Computed values

Q: What does r2SCAN+U give for Y₂NiRhO₆ in P2₁/c?
A: The mean phonon frequency (Y) is 172 cm-1, the mean phonon frequency (Ni) is 232 cm-1, the mean phonon frequency (Rh) is 257 cm-1 and the mean phonon frequency (O) is 420 cm-1.

Q: What does r2SCAN with spin–orbit coupling give for hole carriers in K₄SrU₃O₁₂ in Im-3m?
A: The Seebeck coefficient at 600 K (doping 1e+18 per cm³) is 691 μV/K, the Seebeck coefficient at 600 K (doping 1e+19 per cm³) is 493 μV/K, the Seebeck coefficient at 600 K (doping 1e+20 per cm³) is 297 μV/K and the Seebeck coefficient at 600 K (doping 1e+21 per cm³) is 118 μV/K.

Q: What does r2SCAN meta-GGA give for magnesium tetraphosphide in P2₁/c (evaluated at temperature T = 300 K)?
A: The cubic forces at classical thermal displacements percent of harmonic is 16, the four phonon percent of heat carrying phonons scattering is 10 and the tunnelling percent of conductivity is 2.

Q: What does r2SCAN with spin–orbit coupling give for CaYCuSe₂S in Cmcm?
A: The undoped Seebeck coefficient with scattering by density of states (600 K) is -715 μV/K and the undoped Seebeck coefficient with scattering by density of states (900 K) is -598 μV/K.